First-principles data

Within PBEsol, the band of the skeletal bend at C bonded to three C and N (mixed with the rock of CH3 bonded to C; the 2nd highest in wavenumber of 3 such; one mode per cell) at the reacting site before the step O-SiH2(NHtBu)* + H2O → O-SiH2(OH)* + tBuNH2 (earlier: SiH2(NHtBu)2 binds at O-H and loses NHtBu as tBuNH2) on amorphous InGaZnO4 with 6.9 OH per nm² (1.2 nm² cell) (remark: not checked against measurements; one small patch, and a learned potential made the glass) is found to have an infrared band strength per cell for out-of-plane polarisation of 0.0 km/mol.

Within rev-vdW-DF2, the band of the O-H stretch of weakly hydrogen-bonded OH bonded to Si (the higher in wavenumber of 2 such; 3 modes per cell) at the reacting site before the step Al-O-H* + HfCl4 → Al-O-HfCl3* + HCl (earlier: AlMe3 monomer binds at O-H and loses Me as CH4, then H2O replaces the grafted group's Me with OH, releasing CH4 (twice)) on hydroxylated α-cristobalite SiO₂(101) (single silanols, 4.9 OH/nm²) (1.6 nm² surface cell) (remark: not checked against measurements) is found to have an infrared band strength per cell for out-of-plane polarisation of 67 km/mol.

The band of the symmetric C-H stretch of CH3 bonded to Si (one mode per cell) at the reacting site after the step SiH3CH3(g) → SiH3* + CH3* (at the two atoms of one dimer (bare Si and bare Ge)) on H/Si(001)-(2×1) (fully covered apart from the reacting sites) (2.4 nm² surface cell) was studied in PBEsol (remark: not checked against measurements; the product may have lower forms), where its infrared band strength per cell for out-of-plane polarisation equals 1.2 km/mol.

The band of the antisymmetric N-H stretch of weakly hydrogen-bonded NH2 bonded to Hf and Si (the higher in wavenumber of 2 such; one mode per cell) at the reacting site after the step N-HfCl2(NH2)* + NH3 → N-HfCl(NH2)2* + HCl (earlier: HfCl4 binds at N-H and loses Cl as HCl, then NH3 replaces the grafted group's Cl with NH2, releasing HCl) on β-Si₃N₄(0001) with 6.0 NH₂/nm² and 6.0 NH/nm² (1.5 nm² surface cell) was studied in PBEsol (remark: not checked against measurements; the product may have lower forms), where its infrared band strength per cell for out-of-plane polarisation equals 10 km/mol.

Within rev-vdW-DF2, the band of the rock of CH3 bonded to Ru and Si (mixed with the rock of CH3 bonded to Si; the 3rd highest in wavenumber of 3 such; 3 modes per cell) at the reacting site after the step SiHMe3 → SiMe3* + H* on bare Ru(0001) surface (1.0 nm² surface cell) (remark: not checked against measurements; the product may have lower forms) is found to have an infrared band strength per cell for out-of-plane polarisation of 6.2 km/mol.

The band of the bend of OH bonded to two Hf (mixed with the antisymmetric Hf-O stretch of OH bonded to two Hf; the 5th highest in wavenumber of 5 such; one mode per cell) at the reacting site before the step O-H* + HfCl4 → O-HfCl3* + HCl on OH-terminated monoclinic HfO₂(001) (7.6 bridging OH nm⁻²) (1.1 nm² surface cell) was studied in PBEsol (remark: not checked against measurements; less sure, as it couples to atoms that were held), where its infrared band strength per cell for out-of-plane polarisation equals 0.6 km/mol.

The band of the bend of CH bonded to two C and Ru (the 5th highest in wavenumber of 6 such; 2 modes per cell) at the reacting site after the step RuCp2 → Ru(C5H5)* + C5H5* on bare Al(111) surface (1.1 nm² surface cell) was studied in r²SCAN+rVV10 (remark: not checked against measurements; the product may have lower forms), where its infrared band strength per cell for out-of-plane polarisation equals 0.2 km/mol.